TiW (P21/m), +0.5% biaxial strain in the (001) plane by EAM (force field) => frequency of the lowest Γ-point optical mode (negative values denote imaginary frequencies) 96.77 cm^-1